Computed values

Q: What does r2SCAN give for Ag₂PtZrO₅ [Pnma]?
A: The computed Eg is 0.90 eV.